Relaxed structures from a DFT study of Ge at the coincidence interface of Cu(111) with Ta-terminated WC-type TaN(0001)

They can include metastable forms and reference structures, such as a clean host or a free molecule. Learned potentials proposed many of the starting structures, and made any amorphous part.

A slab (Cu84GeN27Ta36), relaxed in r2SCAN with the first 30 atoms held:
148
Lattice="7.5849 4.3791 0 -7.5849 4.3791 0 0 0 36.35" pbc="T T F"
N 2.486 1.462 13.709
N -0.051 2.927 13.709
N 5.006 2.927 13.709
N -2.579 4.377 13.709
N 2.478 4.377 13.709
N 7.534 4.377 13.709
N -0.042 5.842 13.709
N 5.014 5.842 13.709
N 2.478 7.306 13.709
Ta -0.865 1.463 15.178
Ta -3.431 2.9 15.178
Ta 1.625 2.899 15.178
Ta -5.961 4.404 15.178
Ta -0.904 4.404 15.178
Ta 4.153 4.404 15.178
Ta -3.393 5.842 15.178
Ta 1.663 5.842 15.178
Ta -0.903 7.279 15.178
Cu -1.906 1.466 17.493
Cu 0.795 1.462 17.453
Cu -5.442 3.501 17.493
Cu -0.385 3.501 17.493
Cu 4.671 3.501 17.493
Cu -2.908 3.8 17.493
Cu 2.148 3.8 17.493
Cu -4.435 5.845 17.493
Cu -1.733 5.841 17.453
Cu 0.622 5.845 17.493
Cu 3.323 5.841 17.453
Cu -0.38 8.179 17.493
Ge 0.795 7.302 4.414
Ta -0.895 1.471 6.508
Ta -3.409 2.922 6.508
Ta 1.654 2.922 6.505
Ta -5.938 4.398 6.479
Ta -0.895 4.374 6.508
Ta 4.158 4.368 6.505
Ta 1.647 5.825 6.478
Ta -3.427 5.856 6.506
Ta -0.909 7.301 6.479
N 2.487 1.472 7.968
N -0.052 2.922 7.971
N 4.997 2.922 7.968
N -2.574 4.378 7.97
N 2.486 4.372 7.968
N 7.535 4.386 7.961
N -0.05 5.838 7.96
N 5.011 5.845 7.97
N 2.485 7.301 7.96
Ta -0.89 1.462 9.39
Ta -3.419 2.922 9.39
Ta 1.637 2.922 9.39
Ta -5.947 4.382 9.381
Ta -0.89 4.382 9.39
Ta 4.167 4.383 9.39
Ta -3.418 5.84 9.39
Ta 1.638 5.841 9.381
Ta -0.89 7.301 9.381
N 2.48 1.462 10.835
N -0.048 2.922 10.838
N 5.01 2.922 10.835
N -2.576 4.381 10.838
N 2.48 4.382 10.835
N 7.538 4.38 10.834
N -0.046 5.843 10.834
N 5.009 5.842 10.838
N 2.478 7.301 10.834
Ta -0.891 1.462 12.285
Ta -3.419 2.922 12.285
Ta 1.638 2.922 12.285
Ta -5.947 4.381 12.283
Ta -0.89 4.382 12.285
Ta 4.166 4.381 12.285
Ta -3.419 5.841 12.285
Ta 1.637 5.842 12.283
Ta -0.89 7.301 12.283
Cu -0.48 0.772 19.571
Cu -4.218 2.918 19.571
Cu -1.73 2.924 19.564
Cu 0.838 2.918 19.571
Cu 3.327 2.924 19.564
Cu -5.547 5.082 19.572
Cu -0.49 5.082 19.572
Cu 4.566 5.082 19.572
Cu -3.008 5.151 19.571
Cu 2.048 5.151 19.571
Cu -1.69 7.297 19.571
Cu 0.798 7.303 19.564
Cu -2.988 2.189 21.638
Cu -0.46 2.202 21.637
Cu 2.069 2.189 21.638
Cu -6.793 4.383 21.638
Cu -4.257 4.386 21.633
Cu -1.737 4.383 21.638
Cu 0.8 4.386 21.634
Cu 3.32 4.383 21.638
Cu 5.856 4.386 21.633
Cu -2.989 6.582 21.637
Cu -0.459 6.568 21.638
Cu 2.068 6.582 21.637
Cu -1.725 1.466 23.702
Cu 0.802 1.466 23.701
Cu -5.519 3.658 23.703
Cu -2.992 3.655 23.703
Cu -0.462 3.658 23.703
Cu 2.065 3.655 23.703
Cu 4.594 3.658 23.703
Cu -4.253 5.845 23.702
Cu -1.726 5.846 23.701
Cu 0.803 5.845 23.702
Cu 3.33 5.846 23.701
Cu -0.464 8.035 23.703
Cu -0.459 0.739 25.767
Cu -4.252 2.928 25.768
Cu -1.723 2.928 25.767
Cu 0.805 2.928 25.768
Cu 3.333 2.928 25.767
Cu -5.516 5.118 25.768
Cu -2.987 5.118 25.767
Cu -0.459 5.118 25.768
Cu 2.069 5.118 25.767
Cu 4.597 5.118 25.768
Cu -1.724 7.307 25.768
Cu 0.805 7.307 25.767
Cu -2.983 2.201 27.827
Cu -0.455 2.201 27.827
Cu 2.073 2.201 27.827
Cu -6.776 4.39 27.827
Cu -4.247 4.391 27.826
Cu -1.719 4.39 27.827
Cu 0.809 4.391 27.826
Cu 3.338 4.39 27.827
Cu 5.866 4.391 27.826
Cu -2.983 6.58 27.827
Cu -0.455 6.58 27.827
Cu 2.074 6.58 27.827
Cu -1.719 1.471 29.868
Cu 0.81 1.471 29.869
Cu -5.511 3.661 29.868
Cu -2.983 3.661 29.868
Cu -0.454 3.661 29.868
Cu 2.073 3.661 29.868
Cu 4.602 3.661 29.868
Cu -4.247 5.85 29.868
Cu -1.719 5.85 29.869
Cu 0.81 5.85 29.868
Cu 3.338 5.85 29.869
Cu -0.455 8.04 29.868

A slab (Cu83GeN27Ta36), relaxed in r2SCAN with the first 30 atoms held:
147
Lattice="7.5849 4.3791 0 -7.5849 4.3791 0 0 0 36.35" pbc="T T F"
N 2.486 1.462 13.709
N -0.051 2.927 13.709
N 5.006 2.927 13.709
N -2.579 4.377 13.709
N 2.478 4.377 13.709
N 7.534 4.377 13.709
N -0.042 5.842 13.709
N 5.014 5.842 13.709
N 2.478 7.306 13.709
Ta -0.865 1.463 15.178
Ta -3.431 2.9 15.178
Ta 1.625 2.899 15.178
Ta -5.961 4.404 15.178
Ta -0.904 4.404 15.178
Ta 4.153 4.404 15.178
Ta -3.393 5.842 15.178
Ta 1.663 5.842 15.178
Ta -0.903 7.279 15.178
Cu -1.906 1.466 17.493
Cu 0.795 1.462 17.453
Cu -5.442 3.501 17.493
Cu -0.385 3.501 17.493
Cu 4.671 3.501 17.493
Cu -2.908 3.8 17.493
Cu 2.148 3.8 17.493
Cu -4.435 5.845 17.493
Cu -1.733 5.841 17.453
Cu 0.622 5.845 17.493
Cu 3.323 5.841 17.453
Cu -0.38 8.179 17.493
Ta -0.89 1.462 6.499
Ta -3.418 2.922 6.5
Ta 1.638 2.922 6.499
Ta -5.947 4.381 6.499
Ta -0.891 4.382 6.499
Ta 4.166 4.381 6.499
Ta -3.419 5.841 6.499
Ta 1.638 5.842 6.5
Ta -0.891 7.302 6.5
N 2.48 1.462 7.971
N -0.048 2.923 7.971
N 5.008 2.922 7.971
N -2.576 4.382 7.971
N 2.48 4.381 7.971
N 7.538 4.382 7.971
N -0.048 5.842 7.971
N 5.009 5.841 7.971
N 2.481 7.302 7.971
Ta -0.89 1.463 9.386
Ta -3.418 2.922 9.386
Ta 1.638 2.922 9.386
Ta -5.947 4.382 9.386
Ta -0.89 4.382 9.386
Ta 4.166 4.381 9.386
Ta -3.419 5.841 9.386
Ta 1.638 5.842 9.386
Ta -0.891 7.302 9.386
N 2.481 1.462 10.837
N -0.048 2.923 10.837
N 5.008 2.922 10.837
N -2.576 4.382 10.837
N 2.48 4.381 10.837
N 7.537 4.382 10.837
N -0.047 5.842 10.837
N 5.009 5.841 10.837
N 2.481 7.302 10.837
Ta -0.891 1.462 12.284
Ta -3.418 2.922 12.284
Ta 1.638 2.922 12.284
Ta -5.947 4.381 12.284
Ta -0.89 4.382 12.284
Ta 4.166 4.381 12.284
Ta -3.419 5.841 12.284
Ta 1.638 5.842 12.284
Ta -0.891 7.301 12.284
Cu -0.482 0.771 19.572
Cu -4.22 2.917 19.57
Cu -1.732 2.924 19.564
Cu 0.837 2.918 19.571
Cu 3.327 2.924 19.564
Cu -5.548 5.081 19.572
Cu -0.493 5.081 19.571
Cu 2.047 5.15 19.57
Cu 4.565 5.082 19.571
Cu -3.01 5.151 19.57
Cu -1.691 7.296 19.571
Cu 0.797 7.301 19.564
Cu -2.992 2.188 21.638
Cu -0.465 2.202 21.634
Cu 2.068 2.188 21.635
Cu -6.795 4.379 21.635
Cu -4.259 4.383 21.632
Cu -1.741 4.383 21.638
Cu 0.797 4.385 21.632
Cu 3.319 4.383 21.638
Cu 5.853 4.383 21.632
Cu -2.989 6.58 21.637
Cu -0.462 6.564 21.637
Cu 2.066 6.578 21.637
Cu -1.729 1.465 23.698
Cu 0.8 1.465 23.691
Cu -5.52 3.653 23.7
Cu -2.995 3.654 23.706
Cu -0.466 3.657 23.7
Cu 2.065 3.655 23.699
Cu 4.593 3.656 23.706
Cu -4.253 5.844 23.699
Cu -1.728 5.844 23.705
Cu 0.801 5.843 23.704
Cu 3.328 5.843 23.705
Cu -0.466 8.03 23.699
Cu -0.465 0.734 25.753
Cu -4.258 2.924 25.772
Cu -1.728 2.923 25.77
Cu 0.8 2.926 25.754
Cu 3.327 2.923 25.771
Cu -5.52 5.113 25.754
Cu -2.992 5.114 25.772
Cu -0.466 5.114 25.772
Cu 2.064 5.114 25.772
Cu 4.591 5.115 25.772
Cu -1.728 7.302 25.773
Cu 0.799 7.303 25.77
Cu -2.983 2.193 27.834
Cu -0.449 2.19 27.821
Cu 2.057 2.19 27.82
Cu -6.781 4.398 27.821
Cu -4.252 4.385 27.822
Cu -1.719 4.382 27.834
Cu 0.803 4.387 27.822
Cu 3.326 4.381 27.833
Cu 5.859 4.386 27.821
Cu -2.995 6.572 27.834
Cu -0.46 6.582 27.834
Cu 2.068 6.581 27.834
Cu -1.726 1.465 29.884
Cu -5.514 3.655 29.886
Cu -2.989 3.656 29.865
Cu -0.459 3.658 29.885
Cu 2.067 3.658 29.883
Cu 4.596 3.655 29.863
Cu -4.251 5.843 29.884
Cu -1.724 5.844 29.87
Cu 0.804 5.845 29.865
Cu 3.332 5.846 29.87
Cu -0.462 8.033 29.884
Ge 0.803 1.465 30.086

A slab (Cu83GeN27Ta36), relaxed in r2SCAN with the first 30 atoms held:
147
Lattice="7.5849 4.3791 0 -7.5849 4.3791 0 0 0 36.35" pbc="T T F"
N 2.486 1.462 13.709
N -0.051 2.927 13.709
N 5.006 2.927 13.709
N -2.579 4.377 13.709
N 2.478 4.377 13.709
N 7.534 4.377 13.709
N -0.042 5.842 13.709
N 5.014 5.842 13.709
N 2.478 7.306 13.709
Ta -0.865 1.463 15.178
Ta -3.431 2.9 15.178
Ta 1.625 2.899 15.178
Ta -5.961 4.404 15.178
Ta -0.904 4.404 15.178
Ta 4.153 4.404 15.178
Ta -3.393 5.842 15.178
Ta 1.663 5.842 15.178
Ta -0.903 7.279 15.178
Cu -1.906 1.466 17.493
Cu 0.795 1.462 17.453
Cu -5.442 3.501 17.493
Cu -0.385 3.501 17.493
Cu 4.671 3.501 17.493
Cu -2.908 3.8 17.493
Cu 2.148 3.8 17.493
Cu -4.435 5.845 17.493
Cu -1.733 5.841 17.453
Cu 0.622 5.845 17.493
Cu 3.323 5.841 17.453
Cu -0.38 8.179 17.493
Ge 0.795 1.463 4.414
Ta -0.909 1.462 6.479
Ta -3.427 2.908 6.505
Ta 1.647 2.938 6.479
Ta -5.938 4.366 6.478
Ta -0.895 4.39 6.508
Ta 4.158 4.396 6.506
Ta -3.409 5.841 6.508
Ta 1.654 5.842 6.505
Ta -0.895 7.293 6.508
N 2.485 1.462 7.96
N -0.05 2.926 7.961
N 5.011 2.919 7.97
N -2.574 4.385 7.97
N 2.486 4.392 7.968
N 7.535 4.378 7.96
N -0.052 5.842 7.97
N 4.997 5.841 7.968
N 2.486 7.291 7.968
Ta -0.891 1.462 9.381
Ta -3.418 2.923 9.39
Ta 1.638 2.922 9.381
Ta -5.947 4.382 9.381
Ta -0.89 4.381 9.39
Ta 4.167 4.38 9.39
Ta -3.419 5.841 9.39
Ta 1.636 5.841 9.39
Ta -0.89 7.301 9.39
N 2.479 1.462 10.834
N -0.047 2.921 10.834
N 5.009 2.922 10.838
N -2.576 4.382 10.838
N 2.48 4.381 10.835
N 7.538 4.383 10.834
N -0.048 5.842 10.838
N 5.01 5.841 10.835
N 2.48 7.302 10.835
Ta -0.891 1.462 12.283
Ta -3.419 2.922 12.285
Ta 1.638 2.922 12.283
Ta -5.947 4.381 12.283
Ta -0.89 4.381 12.285
Ta 4.166 4.381 12.285
Ta -3.419 5.841 12.285
Ta 1.638 5.841 12.285
Ta -0.89 7.302 12.285
Cu -0.485 0.768 19.572
Cu -4.223 2.914 19.57
Cu -1.734 2.921 19.564
Cu 0.834 2.914 19.572
Cu 3.322 2.921 19.565
Cu -5.551 5.079 19.572
Cu -3.013 5.147 19.57
Cu -0.494 5.079 19.571
Cu 2.043 5.147 19.57
Cu 4.562 5.079 19.57
Cu -1.695 7.292 19.57
Cu 0.794 7.3 19.564
Cu -2.995 2.182 21.636
Cu -0.468 2.196 21.64
Cu 2.06 2.182 21.639
Cu -6.801 4.377 21.64
Cu -4.264 4.379 21.634
Cu -1.743 4.376 21.637
Cu 0.792 4.38 21.634
Cu 3.311 4.377 21.637
Cu 5.848 4.379 21.633
Cu -2.997 6.574 21.636
Cu -0.468 6.563 21.637
Cu 2.06 6.577 21.637
Cu -1.735 1.455 23.703
Cu 0.791 1.458 23.708
Cu -3 3.645 23.699
Cu -0.471 3.649 23.705
Cu 2.052 3.646 23.704
Cu 4.58 3.647 23.699
Cu -5.529 3.651 23.704
Cu -4.265 5.835 23.703
Cu -1.738 5.837 23.698
Cu 0.793 5.84 23.698
Cu 3.319 5.836 23.698
Cu -0.476 8.028 23.704
Cu -0.469 0.73 25.776
Cu -4.261 2.92 25.763
Cu -1.729 2.914 25.765
Cu 0.792 2.916 25.777
Cu 3.315 2.914 25.766
Cu -5.53 5.109 25.777
Cu -2.999 5.104 25.762
Cu -0.469 5.11 25.762
Cu 2.054 5.111 25.762
Cu 4.584 5.104 25.762
Cu -1.74 7.298 25.763
Cu 0.792 7.305 25.765
Cu -2.997 2.189 27.812
Cu -4.272 4.383 27.822
Cu -1.735 4.375 27.812
Cu 0.793 4.369 27.822
Cu 3.321 4.375 27.812
Cu 5.858 4.384 27.822
Cu -3.002 6.569 27.813
Cu -0.469 6.57 27.812
Cu 2.055 6.569 27.812
Cu -0.45 2.177 27.862
Cu 2.037 2.177 27.86
Cu -6.791 4.401 27.861
Cu -1.76 1.457 29.833
Cu -5.515 3.627 29.834
Cu -0.483 3.669 29.834
Cu 2.066 3.669 29.833
Cu -4.241 5.835 29.833
Cu -0.486 8.006 29.833
Cu -2.998 3.646 29.861
Cu 4.582 3.646 29.86
Cu -1.736 5.837 29.868
Cu 0.792 5.84 29.861
Cu 3.32 5.837 29.868

A slab (Cu84GeN27Ta36), relaxed in r2SCAN with the first 30 atoms held:
148
Lattice="7.5849 4.3791 0 -7.5849 4.3791 0 0 0 36.35" pbc="T T F"
N 2.486 1.462 13.709
N -0.051 2.927 13.709
N 5.006 2.927 13.709
N -2.579 4.377 13.709
N 2.478 4.377 13.709
N 7.534 4.377 13.709
N -0.042 5.842 13.709
N 5.014 5.842 13.709
N 2.478 7.306 13.709
Ta -0.865 1.463 15.178
Ta -3.431 2.9 15.178
Ta 1.625 2.899 15.178
Ta -5.961 4.404 15.178
Ta -0.904 4.404 15.178
Ta 4.153 4.404 15.178
Ta -3.393 5.842 15.178
Ta 1.663 5.842 15.178
Ta -0.903 7.279 15.178
Cu -1.906 1.466 17.493
Cu 0.795 1.462 17.453
Cu -5.442 3.501 17.493
Cu -0.385 3.501 17.493
Cu 4.671 3.501 17.493
Cu -2.908 3.8 17.493
Cu 2.148 3.8 17.493
Cu -4.435 5.845 17.493
Cu -1.733 5.841 17.453
Cu 0.622 5.845 17.493
Cu 3.323 5.841 17.453
Cu -0.38 8.179 17.493
Ge 2.481 1.462 4.458
Ta -0.894 1.463 6.488
Ta -3.417 2.92 6.488
Ta 1.624 2.946 6.483
Ta -5.961 4.358 6.483
Ta -0.885 4.392 6.515
Ta 4.167 4.385 6.488
Ta -3.391 5.842 6.483
Ta 1.627 5.841 6.515
Ta -0.885 7.292 6.515
N 2.481 1.463 7.947
N -0.057 2.924 7.979
N 5.015 2.93 7.978
N -2.57 4.375 7.979
N 2.484 4.391 7.979
N 7.528 4.381 7.978
N -0.048 5.842 7.984
N 5.009 5.842 7.953
N 2.484 7.293 7.978
Ta -0.891 1.462 9.383
Ta -3.418 2.922 9.383
Ta 1.638 2.922 9.38
Ta -5.947 4.382 9.38
Ta -0.891 4.38 9.395
Ta 4.167 4.383 9.383
Ta -3.419 5.842 9.38
Ta 1.64 5.842 9.395
Ta -0.891 7.303 9.395
N 2.481 1.462 10.834
N -0.047 2.921 10.838
N 5.007 2.922 10.838
N -2.578 4.382 10.838
N 2.481 4.38 10.838
N 7.538 4.383 10.838
N -0.047 5.842 10.845
N 5.009 5.842 10.837
N 2.481 7.303 10.838
Ta -0.891 1.462 12.283
Ta -3.418 2.922 12.283
Ta 1.638 2.922 12.282
Ta -5.947 4.381 12.282
Ta -0.89 4.381 12.286
Ta 4.166 4.381 12.283
Ta -3.419 5.841 12.282
Ta 1.638 5.841 12.286
Ta -0.89 7.302 12.286
Cu -0.481 0.772 19.571
Cu -4.22 2.918 19.571
Cu -1.731 2.924 19.563
Cu 0.837 2.918 19.571
Cu 3.325 2.924 19.563
Cu -5.548 5.082 19.571
Cu -0.492 5.082 19.571
Cu 4.565 5.082 19.571
Cu -3.01 5.151 19.57
Cu 2.047 5.151 19.571
Cu -1.691 7.297 19.571
Cu 0.797 7.303 19.563
Cu -2.99 2.189 21.637
Cu -0.463 2.202 21.636
Cu 2.067 2.189 21.637
Cu -6.796 4.383 21.637
Cu -4.259 4.386 21.632
Cu -1.739 4.383 21.637
Cu 0.797 4.386 21.632
Cu 3.317 4.383 21.637
Cu 5.854 4.386 21.632
Cu -2.991 6.581 21.636
Cu -0.462 6.568 21.637
Cu 2.065 6.581 21.636
Cu -1.728 1.466 23.701
Cu 0.798 1.466 23.7
Cu -5.522 3.658 23.702
Cu -2.995 3.655 23.701
Cu -0.466 3.658 23.702
Cu 2.061 3.655 23.701
Cu 4.591 3.657 23.702
Cu -4.257 5.845 23.701
Cu -1.73 5.845 23.7
Cu 0.8 5.845 23.701
Cu 3.327 5.845 23.7
Cu -0.467 8.034 23.701
Cu -0.463 0.738 25.766
Cu -4.256 2.928 25.766
Cu -1.728 2.928 25.765
Cu 0.8 2.928 25.766
Cu 3.329 2.928 25.765
Cu -5.52 5.118 25.766
Cu -2.992 5.117 25.766
Cu -0.464 5.118 25.766
Cu 2.065 5.118 25.766
Cu 4.593 5.118 25.766
Cu -1.728 7.307 25.766
Cu 0.8 7.307 25.765
Cu -2.988 2.201 27.825
Cu -0.46 2.2 27.825
Cu 2.068 2.201 27.825
Cu -6.781 4.39 27.825
Cu -4.252 4.391 27.824
Cu -1.724 4.39 27.825
Cu 0.804 4.391 27.824
Cu 3.333 4.39 27.825
Cu 5.861 4.391 27.824
Cu -2.988 6.58 27.825
Cu -0.46 6.58 27.825
Cu 2.069 6.58 27.825
Cu -1.725 1.471 29.866
Cu 0.804 1.47 29.867
Cu -5.517 3.66 29.866
Cu -2.989 3.66 29.866
Cu -0.46 3.66 29.866
Cu 2.067 3.66 29.866
Cu 4.596 3.66 29.866
Cu -4.253 5.85 29.866
Cu -1.724 5.85 29.867
Cu 0.804 5.85 29.866
Cu 3.332 5.85 29.867
Cu -0.461 8.04 29.866
